Computed values

formula & symmetry & method & ionization potential (IP) [eV] \\
\hline
caesium azide (011) & Pnma, orthorhombic & r²SCAN+rVV10 & 5.11 \\
Hg$_3$Te$_2$ (11$\bar{2}$2) & P$\bar{3}$m1, trigonal & r2SCAN meta-GGA & 5.33 \\
SnLaLi (110) & F$\bar{4}$3m, cubic & DFT (PBE) & 3.36 \\
RhBiF$_8$ (001) & P$\bar{1}$, triclinic & r²SCAN+rVV10 & 8.69 \\